DFT results

amorphous InGaZnO4 of low density (4.75 g/cm³), O atom (bonded to 1 Ga and 2 Zn; 2.92 Å from the defect) at interstitial H (charge +1; as a hydroxyl; nearest metals Ga at 2.2 Å, Zn at 2.3 Å, Zn at 2.4 Å, In at 3.1 Å and Ga at 3.1 Å) / DFT-r2SCAN (remark: not checked against measurements; a learned potential made the glass; includes a lasting rearrangement of the glass; without the cell's charged background, about 0.2 eV higher per unit of positive charge; with the core hole its sign may differ) / initial-state O 1s binding energy relative to the average for oxygen in the defect-free film 0.49 eV / O 1s binding energy shift without final-state effects, relative to the same atom in the absence of the defect -0.08 eV
amorphous In2O3, O atom (neighbours In at 2.11 Å (which has 5 O), In at 2.12 Å (6 O), In at 2.13 Å (6 O), In at 2.34 Å (6 O)), defect-free, quenched sample 3 / DFT-r2SCAN (remark: not checked against measurements; a learned potential made the glass) / initial-state O 1s binding energy relative to the average for oxygen in the defect-free film 0.44 eV